RbSiF5 (space group No. 5) was studied in r2SCAN+rVV10, where its net spin moment equals 0.00 Bohr magnetons per atom.

Ca2ScTaO6 (space group R3) was studied in r2SCAN, where its static dielectric constant ε0 equals 24.4.

Within r2SCAN, Ba2Sc4Os2SnGe (space group No. 129) is found to have a surface energy γ of the lowest-energy face in its most stable termination of 0.22 J/m2 and a WF of the most easily formed facet in its most stable termination of 2.07 eV.

Ca3Mg4Si4 (space group No. 71) was studied in r2SCAN, where its atomic volume equals 21.9 Å3/atom.

A (11-20) slab of Zn2AuAlSe4 (space group No. 166) was studied in r2SCAN, where its surface energy σ equals 0.36 J/m2.

In experiments on GeI2 (P-3m1), the formation enthalpy is -88.002 kJ/mol (298 K). GeI2 (space group P63/m) was studied in r2SCAN+rVV10, where its heat of formation equals -0.21 eV/atom.

Al3IrTe6 (space group No. 163) was studied in r2SCAN+rVV10, where its K0 equals 13 GPa.

Within r2SCAN+rVV10, BaTm2Se4 (space group No. 62) (remark: 4f moments left out) is found to have a net spin moment of 0.00 Bohr magnetons per atom.

Pt9Au6B2 (space group No. 157) was studied in r2SCAN, where its heat of formation equals -0.10 eV/atom.

Within r2SCAN, Al2Cr2WO12 (space group No. 2) is found to have a net spin moment of 0.00 Bohr magnetons per atom.

Within r2SCAN, BaSc2Zr2Sb2S (space group No. 139) is found to have a net spin moment of 0.00 Bohr magnetons per atom.

Chevrel-phase MgMo3Se4 (space group No. 2) was studied in r2SCAN+rVV10, where its net spin moment equals 0.00 Bohr magnetons per atom.

Within r2SCAN+rVV10, a (1-11) slab of GaAl3Te6 (space group No. 1) (remark: may be polar) is found to have a surface energy σ of 0.51 J/m2.

MgCu6Ga6 (space group Immm) was studied in r2SCAN, where its K0 equals 112 GPa.

SiTeS (space group No. 14) was studied in r2SCAN+rVV10, where its ε_STH − ε_VBM equals 0.72 eV and its self-trapping energy for holes equals 0.20 eV.

Within HSE06, KBa2PCl2 (space group P-3m1) is found to have a theoretical electronic band gap of 2.11 eV.